C5P4 (space group R3c, No. 161), under 1 GPa pressure by r²SCAN+D3(BJ) -> a-axis length 9.578 Å, lattice parameter c 13.17 Å, D_calc 1.752 g/cm³, mean NN distance 1.508 Å, minimum first-shell distance around P 1.544 Å, maximum first-shell P–neighbour separation r_max 1.545 Å
Mg5ZnS2Se2Te2 (space group P1, No. 1) by r2SCAN -> theoretical band gap Eg 2.3 eV
Li2RuIn (space group F-43m, No. 216) by LDA (remark: without LO-TO splitting) -> highest phonon wavenumber at q = 0 (without LO–TO splitting) 407 cm^-1
YAlN2 (space group P2/m, No. 10) by PET-MAD-S 1.6 (machine-learned potential) -> heat of formation -1.5 eV per atom
SrGaP (space group P4/nmm) by MS-B86bl -> heat of formation -0.7 eV per atom
In2Al4AsP3Sb2 (space group C2, No. 5) by PBEsol -> theoretical lowest direct bandgap 0.526 eV
Rb2BiSbO4 (space group C2), -1.5% uniaxial strain along [100] by PBEsol (remark: without LO-TO splitting) -> highest phonon wavenumber at q = 0 (without LO–TO splitting) 586 cm^-1
MgLu2IrO6 (space group R-3, No. 148), using the MgLu2CoO6 cell parameters by PBEsol -> frequency of the lowest Γ-point optical mode (negative values denote imaginary frequencies) -54.82 cm^-1
AlZr3Ti2 (space group P4/mmm, No. 123) by PBEsol -> C33 133.6 GPa, C44 61.54 GPa, Drude plasma energy ħω_p averaged over directions 4.262 eV, basal-plane Drude plasma energy ħω_p 4.706 eV, Drude plasma energy ħω_p along the c axis 3.194 eV, direction-averaged resistivity scaling figure of merit (ρ0λ) 9.293 10⁻¹⁶ Ω m²
ordered Sn0.125Si0.375Ge0.5 (space group R3m, No. 160) by PBEsol (remark: without LO-TO splitting) -> highest phonon wavenumber at q = 0 (without LO–TO splitting) 392 cm^-1
Zr2CP (space group P4/mmm) by PBEsol -> density of states N(E) averaged over approximately EF ± 0.4 eV 0.323 states/eV per atom, shear modulus (VRH average) 119.5 GPa, Young's modulus E in the Hill approximation 293.2 GPa, highest Γ-point phonon frequency of the simulation cell 452.0 cm^-1, E_mix (ref. ZrC and ZrP, both Fm-3m) 253.4 meV/atom, Poisson's ratio (Voigt–Reuss–Hill average) 0.227
TaNb2C2 (space group R-3m, No. 166) by HSE03 -> theoretical band gap Eg 0.0 eV